triclinic Ba2Mn2O5 (barium manganese oxide) in P1, triclinic; r2SCAN meta-GGA; maximum local magnetic moment 3.24 μ_B; magnetization 0.00 T; energy change from FM to the most stable non-FM ordering -69.4 meV per magnetic atom
orthorhombic Mn2Au2Te (manganese gold telluride) in Cmcm, orthorhombic; r²SCAN+rVV10; maximum local magnetic moment 4.16 μ_B; magnetization 0.00 T; abs((N_↑ − N_↓)/(N_↑ + N_↓)) at E_F 0.00 %; energy change from FM to the most stable non-FM ordering -85 meV per magnetic atom
monoclinic SrHf2CoP4 (strontium hafnium cobalt phosphide) in P2/m, monoclinic; r2SCAN meta-GGA; maximum local magnetic moment 0.77 μ_B; magnetization 0.00 T; abs((N_↑ − N_↓)/(N_↑ + N_↓)) at E_F 0.00 %; energy change from FM to the most stable non-FM ordering -23 meV per magnetic atom
orthorhombic MnFeF5 (manganese iron fluoride) in Immm, orthorhombic; r²SCAN+U; maximum local magnetic moment 4.11 μ_B; energy change from FM to the most stable non-FM ordering -90.9 meV per magnetic atom
triclinic Y2VTe5 (yttrium vanadium telluride) in P-1, triclinic; r²SCAN+rVV10 (remark: the magnetic order is undecided); maximum local magnetic moment 1.73 μ_B; magnetization 0.07 T; abs((N_↑ − N_↓)/(N_↑ + N_↓)) at E_F 1 %; energy change from FM to the most stable non-FM ordering 0.0 meV per magnetic atom
monoclinic NiInGaO4 (nickel indium gallium oxide) in C2/c, monoclinic; r²SCAN+U; maximum local magnetic moment 1.71 μ_B; magnetization 0.00 T; energy change from FM to the most stable non-FM ordering -31.4 meV per magnetic atom
trigonal GeMn2Se5 in P-3, trigonal; r²SCAN+rVV10; maximum local magnetic moment 4.06 μ_B; magnetization 0.46 T; abs((N_↑ − N_↓)/(N_↑ + N_↓)) at E_F 89 %; energy change from FM to the most stable non-FM ordering 13 meV per magnetic atom
tetragonal Mn3Al2Sn5Si4 (manganese aluminum tin silicide) in P4/mmm, tetragonal; r2SCAN meta-GGA; maximum local magnetic moment 0.89 μ_B; magnetization 0.00 T; abs((N_↑ − N_↓)/(N_↑ + N_↓)) at E_F 0.00 %; energy change from FM to the most stable non-FM ordering -30 meV per magnetic atom
YFeO3 in P63cm; r2SCAN meta-GGA; maximum local magnetic moment 3.70 μ_B; magnetization 0.00 T; energy change from FM to the most stable non-FM ordering -204 meV per magnetic atom; vs experimental value: YFeO3 (orthoferrite (perovskite), Pnma): saturation magnetisation 0.0106 T (298 K, weak net moment of canted antiferromagnet)
triclinic Cu2PtRuO5 (copper platinum ruthenium oxide) in P1, triclinic; r2SCAN meta-GGA; maximum local magnetic moment 1.08 μ_B; magnetization 0.03 T; abs((N_↑ − N_↓)/(N_↑ + N_↓)) at E_F 25 %
Zn3AlCrN4 in P1; r2SCAN meta-GGA (remark: the magnetic order is undecided); maximum local magnetic moment 1.75 μ_B; magnetization 0.14 T; abs((N_↑ − N_↓)/(N_↑ + N_↓)) at E_F 15 %; energy change from FM to the most stable non-FM ordering 0.0 meV per magnetic atom
orthorhombic MnO7RuS in Cmc21, orthorhombic; r²SCAN+U+rVV10 (remark: the magnetic order is undecided); maximum local magnetic moment 3.93 μ_B; magnetization 0.19 T; energy change from FM to the most stable non-FM ordering -188 meV per magnetic atom
rhombohedral FeNaO14Os3Y3 in R-3m, rhombohedral; r²SCAN+U; maximum local magnetic moment 3.95 μ_B; magnetization 0.00 T; energy change from FM to the most stable non-FM ordering -191 meV per magnetic atom
cubic Hf-Mn-Co compound Hf2MnCo in Fm-3m, cubic; r2SCAN meta-GGA; maximum local magnetic moment 1.16 μ_B; magnetization 0.00 T; abs((N_↑ − N_↓)/(N_↑ + N_↓)) at E_F 0.00 %; energy change from FM to the most stable non-FM ordering -58 meV per magnetic atom
orthorhombic FeGa2Te5 (iron gallium telluride) in Pmma, orthorhombic; r²SCAN+rVV10; maximum local magnetic moment 3.37 μ_B; magnetization 0.00 T; abs((N_↑ − N_↓)/(N_↑ + N_↓)) at E_F 0.00 %; energy change from FM to the most stable non-FM ordering -47 meV per magnetic atom
orthorhombic Mn8Si (manganese silicide) in Fmm2, orthorhombic; r2SCAN meta-GGA; maximum local magnetic moment 3.62 μ_B; magnetization 0.51 T; abs((N_↑ − N_↓)/(N_↑ + N_↓)) at E_F 1 %
orthorhombic Pd2InF7 (palladium indium fluoride) in P21212, orthorhombic; r2SCAN meta-GGA; maximum local magnetic moment 1.39 μ_B; magnetization 0.00 T; energy change from FM to the most stable non-FM ordering -105 meV per magnetic atom
orthorhombic Co2HMnO6 in Pmn21, orthorhombic; r2SCAN meta-GGA (remark: the magnetic order is undecided); maximum local magnetic moment 2.38 μ_B; magnetization 0.00 T; energy change from FM to the most stable non-FM ordering -15 meV per magnetic atom
triclinic SrBi5O9 (strontium bismuth oxide) in P1, triclinic; r²SCAN+rVV10 (remark: the magnetic order is undecided); maximum local magnetic moment 0.33 μ_B; magnetization 0.00 T; energy change from FM to the most stable non-FM ordering -1 meV per magnetic atom
tetragonal Ca-Fe compound CaFe3 in P4mm, tetragonal; r2SCAN meta-GGA; maximum local magnetic moment 2.96 μ_B; magnetization 1.36 T; abs((N_↑ − N_↓)/(N_↑ + N_↓)) at E_F 73 %; energy change from FM to the most stable non-FM ordering 38 meV per magnetic atom
triclinic Mo2NaO15P3RhTl in P-1, triclinic; r²SCAN+U; maximum local magnetic moment 0.45 μ_B; magnetization 0.00 T; energy change from FM to the most stable non-FM ordering -55 meV per magnetic atom
TiCrB4 in Immm; r2SCAN meta-GGA; maximum local magnetic moment 1.98 μ_B; magnetization 0.44 T; abs((N_↑ − N_↓)/(N_↑ + N_↓)) at E_F 12 %; energy change from FM to the most stable non-FM ordering 32 meV per magnetic atom
trigonal Y2Ni2S5 (yttrium nickel sulfide) in P3, trigonal; r²SCAN+rVV10; maximum local magnetic moment 1.27 μ_B; magnetization 0.00 T; abs((N_↑ − N_↓)/(N_↑ + N_↓)) at E_F 100 %
orthorhombic Pa2CrSi2 (protactinium chromium silicide) in Immm, orthorhombic; r2SCAN meta-GGA; maximum local magnetic moment 2.66 μ_B; magnetization 0.00 T; abs((N_↑ − N_↓)/(N_↑ + N_↓)) at E_F 0.00 %; energy change from FM to the most stable non-FM ordering -4 meV per magnetic atom